Computed values

r2SCAN meta-GGA run on SnSbO₄ (No. 65), T/K = 300 finished: a-axis lattice thermal conductivity = 6.6 W m⁻¹ K⁻¹, phonon thermal conductivity along b = 6.1 W m⁻¹ K⁻¹, c-axis phonon thermal conductivity k_ph = 9.2 W m⁻¹ K⁻¹
r²SCAN+U run on CoP₂O₆ (No. 15), T/K = 600 finished: a-axis lattice thermal conductivity = 1.3 W m⁻¹ K⁻¹, phonon thermal conductivity along b = 1.6 W m⁻¹ K⁻¹, c-axis phonon thermal conductivity k_ph = 1.4 W m⁻¹ K⁻¹
r2SCAN meta-GGA run on Zn4B6O12S (I-43m), at 300 K finished: κ_ph = 27 W m⁻¹ K⁻¹, lattice thermal conductivity including grain-boundary scattering (100 nm grains) = 7.8 W m⁻¹ K⁻¹, lattice contribution to the thermal diffusivity = 11 mm²/s
r2SCAN meta-GGA run on Ba₂BN₂F (No. 62), T/K = 300 finished: a-axis lattice thermal conductivity = 1.8 W m⁻¹ K⁻¹, phonon thermal conductivity along b = 2.8 W m⁻¹ K⁻¹, c-axis phonon thermal conductivity k_ph = 1.6 W m⁻¹ K⁻¹
r2SCAN meta-GGA run on P₂O₅ (No. 43), T/K = 600 finished: κ_ph = 2.8 W m⁻¹ K⁻¹, isotope-pure lattice thermal conductivity (LTC) = 2.8 W m⁻¹ K⁻¹, lattice thermal conductivity including grain-boundary scattering (100 nm grains) = 2.6 W m⁻¹ K⁻¹, lattice contribution to the thermal diffusivity = 1.0 mm²/s, anharmonic phonon linewidth as a percentage of phonon frequency (weighted by heat capacity) = 2.6
r²SCAN+rVV10 run on CuVO₄ (No. 74), T/K = 600 finished: a-axis lattice thermal conductivity = 8.2 W m⁻¹ K⁻¹, phonon thermal conductivity along b = 3.6 W m⁻¹ K⁻¹, c-axis phonon thermal conductivity k_ph = 0.72 W m⁻¹ K⁻¹
r2SCAN meta-GGA run on LiNO₃ (No. 167), T/K = 300 finished: a-axis lattice thermal conductivity = 2.9 W m⁻¹ K⁻¹, phonon thermal conductivity along b = 2.9 W m⁻¹ K⁻¹, c-axis phonon thermal conductivity k_ph = 3.3 W m⁻¹ K⁻¹; vs measured: thermal conductivity 1.35 W/(m K)
r²SCAN+U run on CrVMoO₇ (No. 2), T/K = 300 finished: a-axis lattice thermal conductivity = 4.2 W m⁻¹ K⁻¹, phonon thermal conductivity along b = 2.6 W m⁻¹ K⁻¹, c-axis phonon thermal conductivity k_ph = 2.9 W m⁻¹ K⁻¹
r²SCAN+U run on FeH2P2O7 (C2/c), at 600 K finished: a-axis lattice thermal conductivity = 2.3 W m⁻¹ K⁻¹, phonon thermal conductivity along b = 2.5 W m⁻¹ K⁻¹, c-axis phonon thermal conductivity k_ph = 2.0 W m⁻¹ K⁻¹
r²SCAN+rVV10 run on AuSeO₄ (No. 2), T/K = 300 finished: a-axis lattice thermal conductivity = 2.6 W m⁻¹ K⁻¹, phonon thermal conductivity along b = 0.99 W m⁻¹ K⁻¹, c-axis phonon thermal conductivity k_ph = 1.9 W m⁻¹ K⁻¹
r2SCAN meta-GGA run on BaSrMgWO₆ (No. 216), T/K = 300 finished: κ_ph = 2.1 W m⁻¹ K⁻¹, isotope-pure lattice thermal conductivity (LTC) = 2.2 W m⁻¹ K⁻¹, lattice thermal conductivity including grain-boundary scattering (100 nm grains) = 2.0 W m⁻¹ K⁻¹, lattice contribution to the thermal diffusivity = 0.84 mm²/s, anharmonic phonon linewidth as a percentage of phonon frequency (weighted by heat capacity) = 5.1
r2SCAN meta-GGA run on Mg₄P₆N₁₂Se (No. 217), T/K = 300 finished: κ_ph = 31 W m⁻¹ K⁻¹, lattice thermal conductivity including grain-boundary scattering (100 nm grains) = 9.8 W m⁻¹ K⁻¹, lattice contribution to the thermal diffusivity = 16 mm²/s